Calculated properties

1. LuInO3 (Pnma, No. 62): r²SCAN+D4 calculated smallest direct gap 3.273 eV
2. Ni2Cu13 (P-1): PET-OMat-S (machine-learned potential) bulk modulus 152 GPa
3. (010)-oriented MnCoGe surface (Pnma, No. 62), film thickness 5.6 Å: GGA-PBEsol work function 4.64 eV
4. (110)-oriented CaY2Au2CuIn3 surface (Amm2, No. 38), film thickness 3.6 Å: GGA-PBEsol work function 3.25 eV
5. YSc4InN6 (Pm), Pb substituting for Sc (site 2 of 4), 1 in 16: r²SCAN calculated widest gap near the Fermi level 0.792 eV, calculated gap between filled and empty levels 0.000 eV
6. Ag2Al2STe3 (C2, No. 5): PET-OMAD-S (machine-learned potential) energy of formation -0.38 eV/atom
7. Cu2SiTe4 (P-42m), Sb substituting for Cu, 1 in 8: TM density of states within about 0.4 eV of the Fermi level 0.559 states/eV per atom
8. Sc6Sn2O (P-3m1, No. 164), H_i^×, 27-atom supercell, referenced to the pure elements: GGA-PBEsol defect formation energy -0.80 eV
9. Sn3S2Se4 (P-3m1, No. 164), P_S, 12.5% P-doped: DFT-LDA (remark: doubtful: the moment doesn't fit the electron count, so bands are partly filled on this k-mesh) net spin moment of the cell 0.780 μB, largest spin moment on one atom 0.144 μB
10. B5N3As2 (Cm, No. 8), Al_B (site 3 of 5), 6.67% Al-doped: r²SCAN lattice constant a 9.694 Å, lattice constant b 2.920 Å, lattice constant c 7.260 Å, mean distance from the doped site to its 2 nearest neighbours 1.833 Å, change in volume per atom 3.465 %
11. Na2SrO2 (P-3m1, No. 164), Va_Sr^×, 45-atom host supercell: LDA (VWN) net spin moment of the cell 2 μB, largest spin moment on one atom 0.193 μB
12. Au2Cu3Al2, thin film exposing the (001) face, ≈13-Å-thick layer, indices in the ordered crystal's lattice basis: GGA-PBEsol lattice constant a 3.508 Å, lattice constant b 8.863 Å, mean distance to the nearest neighbour 2.547 Å, height between the outermost atoms 11.05 Å
13. Fe3CoNi12 (Amm2, No. 38): HISS (remark: doubtful: the run may have ended in a false, metastable or unconverged electronic or spin state) density of states within about 0.4 eV of the Fermi level 0.169 states/eV per atom, spin polarisation near the Fermi level 19.59 %
14. CsRb3Ni2Bi4 (Amm2, No. 38): r²SCAN volume 36.9 Å³/atom
15. Ba3SiO5 (tribarium silicate) (I4/mcm, No. 140), Ge_O (next to 6 Ba), site fraction 1/20: GGA-PBEsol net spin moment of the cell 2 μB, largest spin moment on one atom 0.946 μB
16. Ti2Ni (I4/mmm), (100) surface, 13.4 Å film: r²SCAN+rVV10 surface energy 2.67 J/m2